Calculated properties

tetragonal ZnSc$_2$GeN$_4$ (I$\bar{4}$) by LDA → theoretical smallest direct gap 2.813 eV